Computed values

r2SCAN+rVV10//rev-vdW-DF2 predicts that *CH3CNCH3 → *CH3NCCH2 + *H on Ni2Al3(10-11) (Al-terminated) (remark: not checked against measurements) has a reaction energy for separately adsorbed reactants and products of -0.12 eV.
DFT-r2SCAN gives Mo-for-Si substitution at the (112)[1-10] symmetric tilt grain boundary in WSi2 with the C11b structure (most stable site, one solute atom per 0.82 nm²) a shortest Mo-Si distance from the solute of 2.40 Å, a shortest Mo-W distance from the solute of 2.60 Å, a Bader partial charge of the Mo impurity atom of 0.38 e, a local magnetic moment of the Mo solute from Hirshfeld analysis of 0.00 Bohr magnetons and a Voronoi volume of the Mo solute of 16.1 Å3.
RPBE on r2SCAN geometries gives the recoil ejection of SiH3 from the surface of HCl-modified H-Si(111) (originally one H on each top Si, 3.5 HCl/nm² added) (kick along the outward normal to the group SiH3 as a whole, which has 1 Si-Si bond to the surface and whose Si lies 0.89 Å below the highest atom, 1.15 nm² cell at 0 K) (remark: the same calculation in r2SCAN missed its lab check on differences between elements' cohesive energies) an energy to remove a neutral SiH3 fragment to infinity without any relaxation of 2.70 eV.
r2SCAN with semicore states gives an O atom (bonded to 2 In and 1 Ga at 1.89 to 2.15 Å) in amorphous In-Ga oxide (In:Ga = 1:2) (defect-free, quenched sample 8) (remark: such values missed their lab check; a learned potential made the glass) a C_Q (e²qQ/h) of ¹⁷O of 4.91 MHz.